Simulation summary

bare Ru(0001) versus β-Si3N4(0001) with 6.0 Cl and 6.0 NH per nm², initial uptake of bis(cyclopentadienyl)ruthenium with no inhibitor, 10 Pa precursor partial pressure by transition-state theory on rev-vdW-DF2//r²SCAN+rVV10 (no better than guessing on published processes) (remark: this method missed its lab check on sticking probabilities; first steps on ideal surfaces, not a film's selectivity; this approach missed its lab check on selectivity; uptake on Ru(0001) may be too high; uptake on chlorinated Si3N4 may be too high) -> decadic logarithm of the precursor uptake rate on Ru(0001) divided by that on chlorinated Si$_{3}$N$_{4}$ at 150 °C 54.5, decadic logarithm of the precursor uptake rate on Ru(0001) divided by that on chlorinated Si$_{3}$N$_{4}$ at 250 °C 44.8, decadic logarithm of the precursor uptake rate on Ru(0001) divided by that on chlorinated Si$_{3}$N$_{4}$ at 350 °C 38.1